Computed values

Compound; Case; Functional; Mo 4d character of the added electron's orbital in the geometry-optimised anion [%]; C 2p character of the added electron's orbital in the geometry-optimised anion [%]; O 2p character of the added electron's orbital in the geometry-optimised anion [%]; RMS orbital radius of the additional electron in the relaxed negative ion [Å]
gaseous Mo(allyl)(CO)2; name: (allyl)dicarbonylmolybdenum; ωB97M-V//ωB97X-D3(BJ); 60; 23; 12; 1.9